First-principles data

Calculations on a Zn atom (bonded to 4 O; 2.87 Å from the defect) at an O vacancy holding two H (charge 0; as two H on metals; the missing O was bonded to 2 In and 1 Zn; nearest metals In at 2.0 Å, In at 2.1 Å, Zn at 2.2 Å, Ga at 2.9 Å and Zn at 3.3 Å) in amorphous InGaZnO4 (cooled at 3 K/ps) with r2SCAN (remark: not checked against measurements; a learned potential made the glass; with the core hole its sign may differ) yield an initial-state Zn 1s binding-energy shift (relative to its element's mean in the defect-free film) of 0.56 eV and an initial-state Zn 1s binding-energy shift (relative to the same atom without the defect) of 0.20 eV. With ωB97M-V/C-PCM//B3LYP-D4, we obtain for Si–Sn bond cleavage in SiH3-SnH3 (a cluster model of SiGeSn) by OH⁻ in aqueous solution (microsolvated by 3 extra waters, 1 mol/L etchant, associative route) (remark: this method missed its lab check; a structure keeps a stray imaginary mode) a Gibbs energy of the product complex relative to the separated reactants (25 °C) of -56.7 kJ/mol. With PBEsol, we obtain for wurtzite GaN with B on 12.5% of the cation sites (stress-free, one quasi-random Ga42B6N48 cell) (remark: not checked against measurements) a lattice constant a of 3.103 Å and a lattice constant c of 5.065 Å. With transition-state theory on HSE06-D3(BJ)//r²SCAN+rVV10, we obtain for bis(dimethylamino)dimethylsilane adsorbed on amorphous Si3N4 surface with 4.3 NH2 nm⁻² and 4.3 NH nm⁻² (1.16 nm² periodic slab, gas held at 10 Pa) (remark: not checked against measurements; one patch of a glass that a learned potential made; the slab has a lower form) a log10 of the equilibrium fractional coverage by the intact molecule, ignoring reactions (250 °C) of -7.2. Calculations on the Y-O bond-breaking reaction in wet etching of Y silicate by aqueous HF (cluster model Y(OH)2(H2O)-OSi(OH)3) (microsolvated by 3 extra waters, 1 mol/L etchant, metal binds the entering ligand first) with ωB97M-V/SMD//B3LYP-D4 (remark: this method missed its lab check; includes the metal's uptake of water; the metal may hold too few waters; forms with a further bridge, which can be much lower, were left out) yield a Gibbs energy of the product complex relative to the separated reactants (25 °C) of -81.7 kJ/mol. Calculations on Pd/Si-terminated Fe2P-type Pd2Si(0001) with one adsorbed F atom per cell (cut with its top layer 1.75 Å above the next (Pd/Si) layer, termination variant 1, 145 Å² surface cell) with r2SCAN yield a mean Si-F bond length between added atoms and the substrate of 1.63 Å. With PBEsol + Boltzmann transport, we obtain for Au2 Y1 in I4/mmm (remark: the same calculation in r2SCAN missed its lab check) an electron mean free path at 295 K, as ρλ over the phonon-limited resistivity (along a) of 15.0 nm, an electron mean free path at 295 K, as ρλ over the phonon-limited resistivity (along c) of 15.9 nm, a current-weighted electron mean free path at 295 K (along a) of 16.0 nm and a current-weighted electron mean free path at 295 K (along c) of 16.8 nm. With rev-vdW-DF2 with spin-orbit coupling, we obtain for a 5-layer stack of BN in Ab Bc Ab Ba Ac stacking (sites labeled bottom to top, uppercase for anions and lowercase for cations) (remark: not checked against measurements) a valence band maximum relative to the vacuum above (at K) of -5.904 eV, a share of the valence band maximum on layer 1 from the bottom of 98 %, a share of the valence band maximum on layer 2 from the bottom of 0.00 %, a share of the valence band maximum on layer 3 from the bottom of 1 %, a share of the valence band maximum on layer 4 from the bottom of 0.00 % and a share of the valence band maximum on layer 5 from the bottom of 0.00 %. Calculations on polar orthorhombic (Pca21) Hf0.5Zr0.5O2 with Ti on 6.25% of the cation sites (clamped to the polar phase's (001) plane at +3% biaxial strain, in its own lowest orientation, one quasi-random Hf15Zr15Ti2O64 cell) with r²SCAN+rVV10 yield a mean Bader charge of Ti of 2.36 e, a mean Bader charge of Hf of 2.73 e, a mean Bader charge of Zr of 2.69 e and a mean Bader charge of O of -1.35 e. Calculations on an O atom (bonded to 1 Al at 1.82 Å and 3 W at 2.19 to 2.28 Å; 1.5 Å outside the electrode's outer plane) in a stack of amorphous Al2O3 MIM capacitor with W(110) electrodes with r²SCAN ΔSCF (remark: atoms' shifts narrowly missed their lab check; one small model of the interface; the stack has a lower, rebuilt form; the shift's zero is unsure by a few tenths of an eV) yield a core-level O 1s binding-energy shift (relative to the mean line 3 to 5.5 Å from the metal in the amorphous Al2O3) of -0.57 eV. Calculations on the aqueous cleavage of the Si-Si bond of Si(SiH3)(NH2)(OH)-SiH3 (a cluster model of silicon with nitrogen) by OH⁻ (3 further explicit waters, etchant at 1 mol/L, associative path) with ωB97M-V/SMD//B3LYP-D4 (remark: this method missed its lab check) yield a gas-phase electronic part of the Gibbs energy barrier at 25 °C of 26.5 kJ/mol, a continuum solvation part of the Gibbs energy barrier at 25 °C of 15.6 kJ/mol, a zero-point part of the Gibbs energy barrier at 25 °C of -1.4 kJ/mol, a thermal enthalpy part of the Gibbs energy barrier at 25 °C of -4.2 kJ/mol and an entropic (-TΔS) part of the Gibbs energy barrier at 25 °C of 10.8 kJ/mol. Calculations on GaN in the flat-layer P6_3/mmc-type hexagonal structure (planarity imposed), 4.17% of cation sites occupied by Sc (zero external stress, random alloy modelled by one Ga46Sc2N48 SQS) with LDA yield a lattice constant a of 3.297 Å and a lattice constant c of 4.645 Å.